crystal  system  method  remark  result
amorphous InGaZnO4 of low density (5.24 g/cm³)  O atom (bonded to 2 In and 1 Zn; 3.50 Å from the defect) at an O vacancy holding one H (charge +1; as H on metal; the missing O was bonded to 1 In, 1 Ga and 1 Zn; nearest metals Ga at 1.5 Å, Zn at 2.4 Å, In at 3.3 Å, Zn at 3.4 Å and Zn at 3.4 Å)  LAK on r2SCAN geometries  such values missed their lab check; a learned potential made the glass  quadrupole coupling C_Q of ¹⁷O 4.04 MHz
the aqueous cleavage of the Ge-Ge bond of GeH2(GeH3)-GeH3 (a cluster model of germanium) by water (helped by ethylenediamine)  3 further explicit waters, etchant at 1 mol/L, direct path with no adduct  ωB97M-V/SMD//B3LYP-D4  this method missed its lab check; no saddle was found, so a constrained structure stands in for it  Gibbs energy of the first transition state relative to the separated reactants (Ge-O forms, Ge-Ge breaks and 2 H transfers, 25 °C) 114.6 kJ/mol
the gas-phase reaction Rh(MeCp)(C2H4)2 + NH3 → Rh(NH2)(C2H4)2 + MeCpH  -  ωB97M(2)//PBE0-D3(BJ)  not checked against measurements; the saddle lies below the separated products; the barrier from the reactants' complex may be much higher  activation enthalpy at 298 K (one step, from separated reactants) 175.5 kJ/mol
SrF2(111)  reaction Sr(CH3)* + F* + Al(CH3)3(g) → Sr(CH3)2* + AlF(CH3)2(g) at a top Sr atom (originally bonded to 7 F), surface area of 1.29 nm² per cell  HSE06-D3(BJ)//r2SCAN+rVV10  not checked against measurements  reaction energy of the ligand's uptake 1.03 eV